Simulation summary

formula & symmetry & functional & remark & highest phonon wavenumber at q = 0 (without LO–TO splitting) [cm-1] \\
\hline
Ba(BF$_{4}$)$_{2}$ & C2/m & r2SCAN+rVV10 & without LO-TO splitting & 1113 \\
Na3Cu3P2 & R-3m & PBEsol & without LO-TO splitting & 397 \\